formula & symmetry & system & theory & remark & E − E(Pmm2 ordering) [meV per atom] \\
\hline
MoSi₃C₄ & Fmm2 & Aem2 order & RPA@PBEsol & doubtful: it includes the strain energy of another functional's geometry & 85.92 \\
Cu₄In₃Bi & C2/m & - & HSE12 & doubtful: it includes the strain energy of another functional's geometry & 4.332 \\
AlGaSSe₂ & P1 & - & rSCAN & doubtful: it includes the strain energy of another functional's geometry & 1.161 \\
Zn₆SSe₂Te₃ & Aem2 & - & hybrid DFT (HSE06) & - & -0.938 \\
PbSnTe2 & Pmmm & - & DFT (PBEsol) & - & 0.037 \\
SiSSe & I-4m2 & - & DFT (LDA) & - & 0.759 \\
Hg₂Ge₂SeS & P2₁/m & - & DFT (r2SCAN) & doubtful: it includes the strain energy of another functional's geometry & -2.515 \\
AlGaS₂Te & Imm2 & - & hybrid DFT (HSE06) & - & -0.174 \\